DFT results

With HISS, we obtain for a Si₂Ge≡Si• centre near the HfO2/SiO2/Si0.5Ge0.5(001) interface, Si0.5Ge0.5 pseudomorphically strained to Si (0.6 Å into the Si0.5Ge0.5 from interface 4, the lower (001) face of Si0.5Ge0.5 against SiO2, total charge +1, reaction: Si-H + H on an anion → bare Si + H2) (remark: one path at one site in one model; the same calculation in HSE06 missed its lab check) an energy of the transition state relative to the neutral dangling bond alone, H2 in the gas and a hole at the valence edge of Si0.5Ge0.5 of 0.87 eV and an energy of the final state relative to the neutral dangling bond alone, H2 in the gas and a hole at the valence edge of Si0.5Ge0.5 of 0.54 eV. With HSE06 hybrid DFT, we obtain for the complex formed by In on the Hf site and Y on the Hf site (InHf–YHf) in monoclinic HfO2 (charge -1, spin 1/2, about C1 symmetry, nucleus: Y with 7 O at 2.17 to 2.34 Å, part of the defect, 4.3 Å from the atom with the most spin) (remark: this charge is never the stable one) a net spin on the atom (in its Voronoi cell) of 0.002 electrons, a net p spin on the atom (in its PAW sphere) of 0.002 electrons and a net d spin on the atom (in its PAW sphere) of 0.001 electrons. With TASK, we obtain for an O vacancy near the interface of SiO2 on the polar faces of Al0.25Ga0.75N (4.7 Å into the amorphous SiO2 from interface 2, the N face, (000-1), of Al0.25Ga0.75N against SiO2, at a site bonded to 2 Si) (remark: one site in one model; a metastable level in HSE06; its rebonding leaves an atom further out short of a bond; the same calculation in HSE06 missed its lab check) a transition level above valence band of Al0.25Ga0.75N (+2/+1) of 1.89 eV and a transition level above valence band of Al0.25Ga0.75N (+1/0) of 0.66 eV. With r²SCAN+rVV10//rev-vdW-DF2, we obtain for the reaction CH4* → CH3* + H* on Al/Ru-terminated RuAl(110) (remark: not checked against measurements; the slab's lower magnetic state isn't used) a reaction energy (each species adsorbed separately) of -0.37 eV. With HSE06 hybrid DFT, we obtain for Br on the S site (BrS) in 3R-MoS2 (on the 3a site with 3 Mo neighbours at a mean 2.40 Å, with the pure elements as reservoirs) (remark: not checked against measurements) a formation energy with Fermi level in mid gap of 1.58 eV, a most stable charge with Fermi level in mid gap of 1 e, a formation energy with Fermi level at valence band top (charge +1) of 0.93 eV, a formation energy with Fermi level at valence band top (charge 0) of 1.80 eV and a formation energy with Fermi level at valence band top (charge -1) of 3.06 eV. Calculations on the arsenic recoil atom in ordered In0.5Ga0.5As (CuAu-ordered zinc blende structure, bonded to 2 Ga and 2 In, 144-atom cell at 0 K, kicked along [1 -0.47 -0.69], 56° from pointing at a bonded neighbour, on a line that passes 1.2 Å from the In atom 4.8 Å ahead) with r²SCAN molecular dynamics (remark: not checked against measurements; from the kinematics of one head-on collision with a free atom) yield a minimum Xe ion energy to give the threshold recoil (for any lasting damage) of 13.5 eV and a minimum electron energy to give the threshold recoil (for any lasting damage) of 324 keV. Calculations on R3m InGaZnO4 with W substituted for 4% of the In atoms (4.9×10²⁰ cm⁻³) (crystal with Ga and Zn in separate layers, periodic array of neutral dopants, at the undoped r2SCAN lattice, site symmetry 3m, no spin-orbit coupling) with TASK on r²SCAN geometries (remark: not checked against measurements; dopant states pin the Fermi level, so the carrier count is an estimate) yield a mean energy of the majority-spin W d level in the conduction band (above the valence band edge) of 2.94 eV, a bottom of the majority-spin W d level in the conduction band (above the valence band edge) of 2.62 eV, a top of the majority-spin W d level in the conduction band (above the valence band edge) of 3.04 eV, a filling of the majority-spin W d level in the conduction band of 88 % and a share on W of the majority-spin W d level in the conduction band of 75 %. With LAK on r²SCAN geometries, we obtain for an In atom (bonded to 6 O; 3.71 Å from the defect) at interstitial H (charge -1; as H on metal; nearest metals Ga at 1.6 Å, Ga at 1.9 Å, Ga at 2.6 Å, Ga at 2.9 Å and Ga at 3.0 Å) in amorphous In-Ga oxide (In:Ga = 1:5) (remark: such values missed their lab check, which had only other elements; a learned potential made the glass; usually not the lowest form at this charge; the sign means little, as η is near 1) a quadrupole coupling C_Q of ¹¹⁵In of -266 MHz. With DD-PBE0 on HSE06 geometries, we obtain for Pt on Hf's site in HfZrO4 [Pc] (polar orthorhombic phase, Hf and Zr in alternate (001) planes, charge +1, spin 1/2, about C1 symmetry, nucleus: Pt with 6 O at 1.92 to 2.06 Å, part of the defect, 1.92 Å from the atom with the most spin) (remark: transition-metal guests' couplings missed their lab check; the orbital term is left out, and may be large) an axial ¹⁹⁵Pt hyperfine coupling b (A∥ = a + 2b) of -138 MHz. Calculations on C on O's site next to Mg on Al's site in alpha-Al2O3 [R-3c] (charge -1, spin 1, about C1 symmetry, nucleus: Al with 5 O at 1.85 to 2.00 Å and 1 C at 1.93 Å, 1.93 Å from the atom with the most spin) with DD-PBE0 on HSE06 geometries yield a quadrupole coupling eQVzz/h of ²⁷Al of -10.1 MHz and a net spin on the atom (in its Voronoi cell) of 0.051 electrons. With r²SCAN+rVV10, we obtain for the etch step (*Ge)2Ge(OH)2 + H2O(g) + NH3(g) → (*Ge)Ge(OH)3 + *GeH + NH3(g) (H2O breaking the Ge-Ge back bond, with NH3 as the proton's relay; once the site has reacted with 1 H2O) on H-terminated Ge(111) (one H per surface Ge atom) (1.25 nm² cell) (remark: not checked against measurements) a co-adsorption energy of both molecules before reaction (negative if bound) of -0.98 eV, a reaction energy (from the separated reactants to the separated products) of 0.19 eV, a reaction energy (from the separated reactants to the adsorbed products, before desorption) of -0.01 eV and a desorption energy of the gaseous product of 0.20 eV. With HISS, we obtain for a Si dangling bond (backed by two Si and one Ge, a centre of the Pb family) with added Br near the interface of SiO2 on Si0.75Ge0.25(001) strained to the silicon lattice (0.9 Å into the Si0.75Ge0.25 from interface 1) (remark: one site in one model; shallow levels aren't counted; a lower structure may be missing) a stable charge across the gap of Si0.75Ge0.25 of 0.00 e.